Computed values

Compound, Space group, Case, Theory, Remark, Result
CsVCl6, F-43m, "substitutional Mo impurity at the vanadium site, sublattice concentration 1/4", PBEsol, -, net spin magnetisation per cell 0.999 μ_B; largest single-site spin moment (m_max) 0.545 μ_B
CaMgTi2O6, R3, "neutral Ca-site vacancy, 40 atoms/cell", PBEsol, -, net spin magnetisation per cell 2 μ_B; largest single-site spin moment (m_max) 0.277 μ_B
beta-germanium(IV) nitride, P63/m, "substitutional Li impurity at the Ge site, sublattice concentration 1/18", vdW-DF-cx, -, net spin magnetisation per cell 2.999 μ_B; largest single-site spin moment (m_max) 0.607 μ_B
KTl2Br3, C2/m, "substitutional Te impurity at the Br site (site 2 of 2), sublattice concentration 1/15", HLE16, -, net spin magnetisation per cell 0.988 μ_B; largest single-site spin moment (m_max) 0.430 μ_B
CrPO4F, C2/c, "neutral Cr-on-P antisite, 28-atom cell", r²SCAN, -, net spin magnetisation per cell 9 μ_B; largest single-site spin moment (m_max) 2.022 μ_B
Ca5ZnO6, C2/m, "substitutional Na impurity at the Ca site (site 3 of 3), sublattice concentration 1/20", PBEsol, "doubtful: the moment doesn't fit the electron count, so bands are partly filled on this k-mesh", net spin magnetisation per cell 0.764 μ_B; largest single-site spin moment (m_max) 0.046 μ_B
NaLi4NBr2, R-3m, "neutral Na-site vacancy, 32 atoms/cell", HSE06, doubtful, net spin magnetisation per cell 0.000 μ_B; largest single-site spin moment (m_max) 0.000 μ_B
2H-chromium disulfide, -, "substitutional Bi impurity at the Cr site, sublattice concentration 1/8", rVV10, doubtful, net spin magnetisation per cell 1 μ_B
LiZn2GaSe4, I-42m, "Sn substituting for Ga, 1 in 4", PBE0, doubtful, net spin magnetisation per cell 0.500 μ_B; largest single-site spin moment (m_max) 0.092 μ_B
orthorhombic perovskite yttrium indium oxide, -, "substitutional Hg impurity at the In site, sublattice concentration 1/8", LDA, -, net spin magnetisation per cell 1 μ_B; largest single-site spin moment (m_max) 0.188 μ_B
Cu6MnWSe8, P-4m2, "substitutional P impurity at the Se site (next to 3 Cu and 1 Mn), sublattice concentration 1/16", PBEsol, -, net spin magnetisation per cell 5 μ_B; largest single-site spin moment (m_max) 2.917 μ_B
Li2TaNbO6, P4mm, "Ti substituting for Nb, 1 in 4", PBEsol, doubtful, net spin magnetisation per cell 0.104 μ_B; largest single-site spin moment (m_max) 0.012 μ_B
InGaAl4Sb6, P1, "neutral Sb vacancy (site 5 of 6), 24-atom cell", mBEEF, doubtful, net spin magnetisation per cell 0.333 μ_B; largest single-site spin moment (m_max) 0.027 μ_B
trigonal LN, -, "substitutional Pd impurity at the Li site, sublattice concentration 1/14", optB86b-vdW, -, net spin magnetisation per cell 0.999 μ_B; largest single-site spin moment (m_max) 0.734 μ_B
wurtzite cadmium telluride, -, "substitutional Fe impurity at the Cd site, sublattice concentration 1/18", r²SCAN, -, net spin magnetisation per cell 4 μ_B; largest single-site spin moment (m_max) 3.466 μ_B
Ga3AlN4, R3m, "neutral Ga-site vacancy (site 3 of 3), 32 atoms/cell", vdW-DF, -, net spin magnetisation per cell 3 μ_B; largest single-site spin moment (m_max) 0.748 μ_B
Cu2HgSiS4, Pmn21, "substitutional Te impurity at the Hg site, sublattice concentration 1/4", PBEsol, "doubtful: the moment doesn't fit the electron count, so bands are partly filled on this k-mesh", net spin magnetisation per cell 1.614 μ_B; largest single-site spin moment (m_max) 0.362 μ_B
CrIr2Rh, I-4m2, "neutral Ir-site vacancy (site 1 of 2), 32 atoms/cell", SCAN+rVV10, doubtful, net spin magnetisation per cell 15.64 μ_B
ZnCo2O4, Fd-3m, "neutral Zn vacancy, 28-atom cell", r2SCAN+rVV10, -, net spin magnetisation per cell 2 μ_B; largest single-site spin moment (m_max) 0.237 μ_B
TaFe4Al3, P4/mmm, "neutral Al-site vacancy (next to 5 Al, 8 Fe and 1 Ta), 32 atoms/cell", HSE06, doubtful, net spin magnetisation per cell 35.08 μ_B
Zn4SSe3, P-4m2, "substitutional As impurity at the Se site (site 2 of 2), sublattice concentration 1/12", LDA, doubtful, net spin magnetisation per cell 0.289 μ_B; largest single-site spin moment (m_max) 0.126 μ_B
KAuI4, P21/c, "neutral K vacancy, 24-atom cell", PBEsol, "doubtful: the moment doesn't fit the electron count, so bands are partly filled on this k-mesh", net spin magnetisation per cell 0.616 μ_B; largest single-site spin moment (m_max) 0.081 μ_B
SrV4O10, P-1, "substitutional Ni impurity at the vanadium site (site 3 of 4), sublattice concentration 1/8", r²SCAN, -, net spin magnetisation per cell 5 μ_B; largest single-site spin moment (m_max) 1.689 μ_B
indium vanadate-V, -, "substitutional W impurity at the vanadium site, sublattice concentration 1/4", LDA, -, net spin magnetisation per cell 0.997 μ_B; largest single-site spin moment (m_max) 0.338 μ_B
ScAgP2O7, C2, "substitutional Si impurity at the P site, sublattice concentration 1/6", TASK, -, net spin magnetisation per cell 1 μ_B; largest single-site spin moment (m_max) 0.252 μ_B
NaGaBr4, Pnma, "Te substituting for Br (site 1 of 3), 1 in 16", PBEsol, -, net spin magnetisation per cell 1 μ_B; largest single-site spin moment (m_max) 0.435 μ_B
copper metasilicate, Pmma, "substitutional P impurity at the Cu site, sublattice concentration 1/6", r2SCAN+rVV10, not the ground state, net spin magnetisation per cell 4 μ_B; largest single-site spin moment (m_max) 0.714 μ_B
CaGa4O7, C2/c, "substitutional Mo impurity at the Ca site, sublattice concentration 1/4", r²SCAN, -, net spin magnetisation per cell 4 μ_B
NaLiSeO4, I-4, "N substituting for O, 25% N", PBEsol+SOC, -, net spin magnetisation per cell 1 μ_B; largest single-site spin moment (m_max) 0.548 μ_B; maximum absolute local orbital moment 0.002 μ_B
Mg3Cd3S5Te, Cm, "substitutional P impurity at the S site (site 3 of 5), sublattice concentration 1/15", r2SCAN+D3(BJ)-ATM, doubtful, net spin magnetisation per cell 0.000 μ_B; largest single-site spin moment (m_max) 0.177 μ_B
BaCa2Ti2H14, I4/mmm, "neutral H vacancy (2-fold site), 38-atom cell", AM05, -, net spin magnetisation per cell 0.999 μ_B; largest single-site spin moment (m_max) 0.577 μ_B
LiFeTi2O6, R3, "neutral O-site vacancy (site 1 of 2), 40 atoms/cell", r²SCAN, not the ground state, net spin magnetisation per cell 18 μ_B; largest single-site spin moment (m_max) 3.979 μ_B